Simulation summary

## Cr2Mn4Al3 (space group P-3m1)
PBEsol results
calculated density: 6.497 g/cm3
⟨dNN⟩: 2.332 angstrom
lattice parameter a: 4.045 angstrom
cell parameter along the c axis: 7.299 angstrom
mean distance between the chromium site and the 14 closest atoms: 2.630 angstrom

## TlCrO2Cl2 (space group Pmm2), non-spin-polarized
r2SCAN+rVV10 results
atomic volume: 18.6 A^3/atom

## TiPt2S3Se3 (space group P3m1), under biaxial strain of -1.6% in the (0001) plane
HSE06+D3 results
atomic volume: 20.5 A^3/atom

## Zr3IrCoNiAl3 (space group P-62m)
mBEEF results
atomic volume: 16.0 A^3/atom

## ordered Cs2GeCl2I0.5Br1.5 (space group Amm2)
r2SCAN results
atomic volume: 37.1 A^3/atom

## Mo4Mn5CrFe2 (space group C2/m)
r2SCAN results
remark: doubtful: a missing or small moment may come from starting with too little spin, or none
ΔHf: 0.28 eV/atom

## C4H6N6O3 (space group C2/c)
HSE06+D3 results
smallest first-neighbour distance of oxygen: 0.992 angstrom
longest O–neighbour distance in the first coordination sphere: 1.352 angstrom

## ordered CaGe2Se1.5S1.5 (space group P2/m)
HSE06 results
calculated band gap: 1.23 eV